Formula, Space group, System, Functional, Hole effective mass mh* harmonically averaged over directions [m0]
InPS4, "I-4, no. 82", P = 3 GPa, PBEsol+D3(BJ), 0.753